First-principles data

1. amorphous Al2O3 with 7.2 OH per nm², N atom (bonded to 2 C and Zr, and to Al of the surface) of intact adsorbed ZrCp(NMe2)3, coverage 0.45 per nm²: r2SCAN on r2SCAN+rVV10 geometries (remark: one small patch, and a learned potential made the glass; the surface is metastable, as it has a lower form; at best metastable, as a reacted form is lower; a bond of the surface opens) atoms-in-molecules (AIM) charge on N in the ground state -1.39 e, q_Bader(N) with the core hole (hole charge included) -1.26 e, change in adsorbate Bader electron population from the ground state to the core-hole state (overestimates electron transfer) 0.12
2. clean Ir(111), N atom (bonded to 2 C and Ta, and to Ir of the surface; one of 2 alike) of intact adsorbed Ta(NtBu)(NEt2)3, adsorbed at an areal density of 0.63/nm²: r2SCAN on r2SCAN+rVV10 geometries atoms-in-molecules (AIM) charge on N in the ground state -1.11 e, q_Bader(N) with the core hole (hole charge included) -1.14 e, change in adsorbate Bader electron population from the ground state to the core-hole state (overestimates electron transfer) 0.71